1. ZnCrO4 (space group I-4): r²SCAN+rVV10 mass density 3.11 g/cm³, energy relative to the most stable decomposition products 101 meV per atom, atomisation energy per atom 4.51 eV/atom
2. triclinic NiPdP$_{4}$ (space group P$\bar{1}$, no. 2): r²SCAN+D4 mass density 5.14 g/cm³, energy relative to the most stable decomposition products 23 meV per atom
3. orthorhombic CaV$_{3}$O$_{4}$ (space group Pmma, no. 51): r²SCAN+U mass density 4.87 g/cm³, energy relative to the most stable decomposition products 88 meV per atom
4. hexagonal Co$_{5}$Si$_{3}$ (space group P6$_{3}$/mcm, no. 193): r²SCAN mass density 7.21 g/cm³, energy relative to the most stable decomposition products 46 meV per atom, atomisation energy per atom 5.00 eV/atom, DOS at the Fermi level 0.58 per eV per atom
5. β-Y2Si2O7 (space group C2/m): r²SCAN mass density 4.01 g/cm³, energy relative to the most stable decomposition products -23 meV per atom, atomisation energy per atom 6.91 eV/atom [lab value: density = 4.02 g/cm³ (β, theoretical (X-ray) density)]
6. cubic Pt$_{3}$Sb (space group Pm$\bar{3}$m, no. 221): r²SCAN mass density 17.59 g/cm³, energy relative to the most stable decomposition products 176 meV per atom, atomisation energy per atom 4.98 eV/atom, DOS at the Fermi level 1.13 per eV per atom
7. monoclinic Hf$_{2}$Zr$_{2}$TiC$_{3}$N$_{2}$ (space group C2/m, no. 12): PBEsol mass density 9.26 g/cm³, energy relative to the most stable decomposition products 41 meV per atom, DOS at the Fermi level 0.24 per eV per atom
8. monoclinic Co$_{7}$Al$_{22}$O$_{40}$ (space group C2, no. 5): r²SCAN mass density 4.17 g/cm³, energy relative to the most stable decomposition products 28 meV per atom, atomisation energy per atom 6.13 eV/atom
9. monoclinic Ta$_{21}$Se$_{4}$S$_{3}$ (space group C2/m, no. 12): r²SCAN mass density 13.82 g/cm³, energy relative to the most stable decomposition products 64 meV per atom, atomisation energy per atom 7.05 eV/atom, DOS at the Fermi level 0.61 per eV per atom
10. Li2FeSiO4 (space group Pmn21): r²SCAN+U mass density 3.27 g/cm³, energy relative to the most stable decomposition products -24 meV per atom
11. orthorhombic Rb$_{2}$HfO$_{3}$ (space group Cmcm, no. 63): r²SCAN+rVV10 mass density 5.81 g/cm³, atomisation energy per atom 5.56 eV/atom
12. orthorhombic Ni$_{3}$Ge$_{2}$ (space group Pmma, no. 51): PBEsol mass density 8.61 g/cm³, energy relative to the most stable decomposition products 13 meV per atom, DOS at the Fermi level 0.53 per eV per atom
13. K6Na6C28H9 (space group P3): r²SCAN+rVV10 mass density 1.88 g/cm³, energy relative to the most stable decomposition products 45 meV per atom, atomisation energy per atom 5.18 eV/atom, DOS at the Fermi level 0.14 per eV per atom
14. hexagonal NaSnP (space group P6$_{3}$mc, no. 186): r²SCAN+rVV10 mass density 3.81 g/cm³, energy relative to the most stable decomposition products -40 meV per atom, atomisation energy per atom 3.11 eV/atom
15. brucite Mg(OH)$_{2}$ (space group P$\bar{3}$m1, no. 164): r²SCAN mass density 2.42 g/cm³, energy relative to the most stable decomposition products -20 meV per atom, atomisation energy per atom 4.28 eV/atom [lab value: density = 2.4 g/cm³ (brucite, synthetic), cohesive energy = 2005.9 kJ/mol (298 K)]
16. cubic Mo$_{2}$O$_{3}$ (space group Ia$\bar{3}$, no. 206): r²SCAN+U mass density 6.41 g/cm³, energy relative to the most stable decomposition products 86 meV per atom
17. tetragonal Ti$_{3}$Fe$_{2}$Hg$_{2}$ (space group I4/mmm, no. 139): r²SCAN mass density 9.60 g/cm³, energy relative to the most stable decomposition products 49 meV per atom, atomisation energy per atom 3.59 eV/atom, DOS at the Fermi level 0.73 per eV per atom
18. trigonal CuZn$_{2}$ScO$_{4}$ (space group P$\bar{3}$m1, no. 164): r²SCAN mass density 5.14 g/cm³, energy relative to the most stable decomposition products 10 meV per atom, atomisation energy per atom 4.89 eV/atom
19. sphene (CaTiSiO$_{5}$) (space group C2/c, no. 15): r²SCAN mass density 3.54 g/cm³, energy relative to the most stable decomposition products -28 meV per atom, atomisation energy per atom 6.53 eV/atom [lab value: density = 3.53 g/cm³ (titanite, calculated from X-ray cell)]
20. monoclinic ordered W$_{0.5}$Mo$_{0.5}$O$_{3}$ (space group P2$_{1}$/m, no. 11): r²SCAN+U+rVV10 mass density 6.36 g/cm³, energy relative to the most stable decomposition products 53 meV per atom
21. orthorhombic ScAsO$_{3}$ (space group Pnma, no. 62): r²SCAN mass density 4.68 g/cm³, energy relative to the most stable decomposition products 80 meV per atom, atomisation energy per atom 5.57 eV/atom
22. triclinic CuSeO$_{4}$ (space group P$\bar{1}$, no. 2): r²SCAN+U+rVV10 mass density 4.85 g/cm³, energy relative to the most stable decomposition products 29 meV per atom
23. PbCu12Be5Ge6Se24 (space group C2): HSE06 mass density 5.46 g/cm³, energy relative to the most stable decomposition products 41 meV per atom
24. CsGaH2 (space group Cmcm): r²SCAN mass density 3.79 g/cm³, energy relative to the most stable decomposition products 18 meV per atom, atomisation energy per atom 2.35 eV/atom